Calculations on Ba2MgRh4Sb3 (P-4m2) with r2SCAN meta-GGA yield a plasma frequency of 3.36 eV, a rms Fermi velocity of 3.74 ×10⁵ m/s, a resistivity times mean free path of 18.4 ×10⁻¹⁶ Ω m², a lowest plasma frequency of 2.68 eV, a highest plasma frequency of 3.65 eV and a resistivity times mean free path along best axis of 15.7 ×10⁻¹⁶ Ω m².
With r2SCAN meta-GGA, we obtain for SnPtHo (P-62m) a reflectance (450 nm) of 40 %, a reflectance (550 nm) of 48 %, a reflectance (633 nm) of 55 % and a reflectance (650 nm) of 55 %.